Computed values

optB88-vdW//rev-vdW-DF2 predicts that HCO* on F-precovered Ru(0001), 11.8 F nm⁻² (1.02 nm² cell) (remark: the same calculation in rev-vdW-DF2 missed its lab check on clean surfaces; an adsorbed state may be short-lived) has a change in adsorption energy from the clean surface (positive if weaker) of 0.89 eV.